First-principles data

hexagonal Pd2Ge in P-62m, interstitial Cl
functional: r2SCAN meta-GGA
remark: with the framework broken
binding energy of one added Cl atom: -2.07 eV

ordered Hf0.875Zr0.125O2 in #1, (010) surface
functional: r2SCAN+rVV10
surface energy: 1.68 J/m²

ordered Cd0.25Zn0.75Se in #215, Co(i) center
functional: r2SCAN meta-GGA
remark: may include the filling of a band
binding energy of one added Co atom: -3.16 eV

B20-type manganese monogermanide, (110) surface
functional: RPBE
adsorption energy of O by RPBE: 0.045 eV

Mn2Co3Ga in #65, (010) surface
functional: r2SCAN meta-GGA
work function: 4.59 eV

Ba3Ta2O8 in #88
functional: HSE06 hybrid DFT
calculated band gap: 5.49 eV

orthorhombic dibarium silicate
functional: the study of doping limits (r2SCAN, against HSE06's band edges)
n-type doping limit below the conduction-band bottom: 0.96 eV

monoclinic germanium monophosphide in #12, Ge(i) center
functional: the study of a defect (r2SCAN+rVV10, against HSE06's band edges)
defect's formation energy in mid-gap, under the growth that favours it: 1.84 eV
interstitial's formation energy in mid-gap, from its element: 1.84 eV

Sm2Rh2Cu in #71
functional: r2SCAN+rVV10
mean energy of a set of vacancies: 1.74 eV

Zr3Al3C5 in P63/mmc
functional: DFT-LDA
bulk modulus: 215 GPa
expt.: bulk modulus 202 GPa (ceramic)

elpasolite Cs2NaGdBr6
functional: HSE06 hybrid DFT
calculated least direct gap: 5.28 eV
calculated band gap with spin-orbit coupling: 5.04 eV

BiGeTe3 in P-31m
functional: HSE06 hybrid DFT
calculated least direct gap: 1.01 eV
calculated band gap with spin-orbit coupling: 0.32 eV

Y6Ir5 in Immm
functional: r2SCAN meta-GGA
net moment: 0.00 μB per atom

barium tetragermanate-type BaSi4O9 in #150, Na(i) center
functional: r2SCAN, against HSE06's band edges
defect's donor level, below the conduction-band bottom: 0.71 eV
defect's deepest level, from the nearer band edge: 0.71 eV

Lu3SbO7 in #63
functional: r2SCAN meta-GGA
calculated band gap: 3.48 eV

Sc4Pd3Cu in P4/mmm, (110) surface
functional: r2SCAN meta-GGA
surface energy: 1.32 J/m²

nitratine (nitrate of soda) in #167
functional: a learned potential, on slabs that it relaxed and DFT didn't
mean surface energy of the equilibrium shape, from slabs that a learned potential relaxed and DFT didn't: 0.26 J/m²
share of the equilibrium shape on its main form of face, from slabs that a learned potential relaxed and DFT didn't: 82 %
flatness of the equilibrium shape, from slabs that a learned potential relaxed and DFT didn't: 1.41
elongation of the equilibrium shape, from slabs that a learned potential relaxed and DFT didn't: 1
sphericity of the equilibrium shape, from slabs that a learned potential relaxed and DFT didn't: 0.855

V4Fe5Zn in #123, (001) surface
functional: r2SCAN meta-GGA
adsorption energy of F by r2SCAN: -1.373 eV

Rh2Ge in Pnma, (013) surface
functional: r2SCAN meta-GGA
work function: 4.80 eV

In8Ru(PF6)7F6 in #2
functional: r2SCAN meta-GGA
bulk modulus: 15 GPa

silicon monoarsenide (SiAs) in #194
functional: r2SCAN meta-GGA
density: 3.57 g/cm³
energy above competing phases: 16 meV/atom
cohesive energy: 3.88 eV/atom
expt.: SiAs (C2/m): density 3.76 g/cm³

MoIr3 in #221
functional: r2SCAN meta-GGA
spin polarisation of the current, negative for the minority spin: 17 %
lowest plasma frequency of any direction: 6.54 eV
highest plasma frequency of any direction: 6.54 eV
resistivity times mean free path: 7.5 10⁻¹⁶ Ω m²
resistivity times mean free path, along the best axis: 7.5 10⁻¹⁶ Ω m²
resistivity times mean free path, along the worst axis: 7.5 10⁻¹⁶ Ω m²

Co5Ir2 in #12, (20-1) surface
functional: r2SCAN meta-GGA
work function: 4.41 eV

Sc7Al8TiF48 in #148, (-111) surface
functional: r2SCAN meta-GGA
surface energy: 0.77 J/m²

L10 CuAu, (110) surface
functional: r2SCAN+rVV10
work function: 4.95 eV

Zr6Cu7Zn16 in #225, (311) surface
functional: r2SCAN meta-GGA
surface energy: 1.78 J/m²

La3AlC3 in #51
functional: r2SCAN+D4
volume: 21.8 Å³ per atom

CaGeN in #129, (210) surface
functional: r2SCAN meta-GGA
work function: 2.97 eV

zinc-blende AlP in F-43m
functional: the study of doping limits (r2SCAN, against HSE06's band edges)
p-type doping limit above the valence-band top: -0.06 eV
n-type doping limit below the conduction-band bottom: -1.05 eV

β-wolfram, (110) surface
functional: r2SCAN meta-GGA
surface energy: 3.80 J/m²
expt.: W (Im-3m): mean surface energy 2.9 J/m² (crystal-vapour)

Ag16ZnBe7Ge8S32 in I-4
functional: r2SCANh
energy of formation: -0.56 eV per atom

SrBiFeTiO6 in #146
functional: HSE06 hybrid DFT
calculated band gap: 3.67 eV